{"formula": "SiO* → O* + Si* on the Si-terminated (111) surface of NiSi2", "xc": "rev-vdW-DF2", "remark": "not checked against measurements", "ΔE_rxn (species adsorbed separately) [eV]": 1.06}
{"formula": "amorphous Si3N4 with 4.3 NH2 and 4.3 NH per nm²", "case": "reaction N-H* + WCl5 → N-WCl4* + HCl, 1.16 nm² cell", "xc": "r2SCAN+rVV10", "remark": "not checked against measurements; its edge-sharing tetrahedra may be unusually reactive; one patch of a glass that a learned potential made; other bonds change too; the slab has a lower form", "final-state energy with products adsorbed, relative to reactants at infinite separation [eV]": -2.06, "energy of the separated products relative to the separated reactants [eV]": -1.94, "ΔE_des (gaseous product) [eV]": 0.11}
{"formula": "the reaction CH3CHO* + O* → CH2CHO* + OH* on Ru(0001)", "xc": "RPBE//rev-vdW-DF2", "remark": "not checked against measurements", "ΔE_rxn (species adsorbed separately) [eV]": 0.39}
{"formula": "clean TiN(100) surface", "case": "reaction Ru(EtCp)2 → Ru(EtCp)* + EtCp* (Ru(EtCp)2 = bis(ethylcyclopentadienyl)ruthenium), 1.16 nm² cell", "xc": "r2SCAN+rVV10", "remark": "not checked against measurements", "final-state energy with products adsorbed, relative to reactants at infinite separation [eV]": -1.98}
{"formula": "Rh(CH2CHCHCH2)(ads) → Rh(ads) + CH2CHCHCH2(ads) on Rh(111)", "xc": "RPBE//rev-vdW-DF2", "remark": "this method puts whole depositions too far uphill", "ΔE_rxn (species adsorbed separately) [eV]": 0.28}
{"formula": "CH3C(O)2CHC(CH3)O(ads) → CH3C(CH)O(ads) + CH3C(O)O(ads) on Mo(321)", "xc": "r2SCAN+rVV10//rev-vdW-DF2", "remark": "not checked against measurements", "ΔE_rxn (species adsorbed separately) [eV]": -0.52}
{"formula": "a-SiO2 with 4.1 Si-CH3 groups/nm²", "case": "etch step (*O)3Si(CH3) + HF(g) + HF(g) → (*O)3SiF + CH4(g) + HF(g) (HF replacing CH3, with a second HF as the proton's relay), at the Si that starts bonded to O at 1.61, O at 1.64, O at 1.66 and C at 1.84 Å, whose 1.84 Å bond breaks, 1.45 nm² cell", "xc": "r2SCAN+rVV10", "remark": "not checked against measurements; may include the release of crowding strain; one patch of a glass that a learned potential made; one site of one small amorphous model", "energy of the separated products relative to the separated reactants [eV]": -1.71, "adsorbed product complex energy with respect to the isolated reactants [eV]": -2.22, "total desorption energy of the two gaseous products [eV]": 0.52}
{"formula": "reaction CH2CHC* + O* → CHCHC* + OH* on the Co(0001) surface", "xc": "r2SCAN+rVV10//rev-vdW-DF2", "remark": "not checked against measurements", "ΔE_rxn (species adsorbed separately) [eV]": 0.22}
{"formula": "Ge(110) surface with all other surface sites capped by H", "case": "reaction Si2H5* → SiH* + SiH4(g) (elimination from an adsorbed fragment; the group's SiH3 leaves with one of its own H atoms) at two bonded surface atoms (Ge-Si2H5 and Ge-H), 1.36 nm² cell", "xc": "ωB97M-V//r2SCAN+rVV10", "remark": "not checked against measurements", "energy change of reaction, final state = separated products [eV]": 2.17, "reaction energy, final state = products on the surface before desorption [eV]": 1.87, "desorption energy of the volatile product [eV]": 0.30}
{"formula": "Si(001)-(2×1) with all other surface sites capped by H", "case": "reaction Cl* + H* → HCl(g) (recombinative desorption) at the two atoms of one dimer (Si-Cl and Sn-H), 2.36 nm² cell", "xc": "HSE06-D3(BJ)//r2SCAN+rVV10 with a ωB97M-V cluster correction", "remark": "not checked against measurements", "energy change of reaction, final state = separated products [eV]": 2.42, "reaction energy, final state = products on the surface before desorption [eV]": 2.06, "desorption energy of the volatile product [eV]": 0.36}
{"formula": "MoO(NH)Cl* dissociation to MoOCl* + NH* on β-Mo2N(001) (Mo/N termination)", "xc": "RPBE//rev-vdW-DF2", "remark": "this method puts whole depositions too far uphill", "ΔE_rxn (species adsorbed separately) [eV]": -0.26}
{"formula": "amorphous Ta2O5 with 4.7 OH per nm²", "case": "reaction O-H* + MoO2Br2 → O-MoO2Br* + HBr, 1.27 nm² cell", "xc": "rev-vdW-DF2//r2SCAN+rVV10", "remark": "not checked against measurements; one patch of a glass that a learned potential made; the product isn't quite the equation's; the slab has a lower form", "final-state energy with products adsorbed, relative to reactants at infinite separation [eV]": -0.92, "energy of the separated products relative to the separated reactants [eV]": -0.83}
{"formula": "reaction NH3* + Cl* → NH2* + HCl* on the W(110) surface", "xc": "rev-vdW-DF2", "remark": "not checked against measurements", "ΔE_rxn (species adsorbed separately) [eV]": 1.50}
{"formula": "hydrogenated amorphous silicon carbide (SiC:H) with 42% H (modelled as Si40C44H60)", "case": "reaction Si-Si + NH3 → Si-NH2 + H-Si of one molecule with one Si-Si bond, at one 2.21 Å bond picked as typical, with the attacked Si bonded to 1 H, 2 C and 1 Si, and the leaving Si to 3 C and 1 Si at angles of 88°, 100° and 115° to the bond", "xc": "r2SCAN on r2SCAN+rVV10 geometries", "remark": "the same calculation in r2SCAN+rVV10 missed its lab check on reaction energies; the glass is a bond-switching model; other bonds change too; the attacked bond doesn't fully break", "Δ_rE relative to the infinitely separated molecule and glass, negative if exoergic [eV]": 1.31}
{"formula": "Cu(111) (clean surface)", "case": "reaction MeSO3H → O3SMe* + H* (by O-H scission; MeSO3H = methanesulfonic acid), 0.88 nm² cell", "xc": "optB88-vdW//r2SCAN+rVV10", "remark": "not checked against measurements", "reaction energy from the separated reactants to the adsorbed products, with the surface annealed [eV]": -1.20}
{"formula": "dissociation of adsorbed RhH(CO)2 into adsorbed Rh(CO)2 and H on the Al/Rh-terminated RhAl(110) surface", "xc": "rev-vdW-DF2", "remark": "this method puts whole depositions too far uphill", "ΔE_rxn (species adsorbed separately) [eV]": -0.44}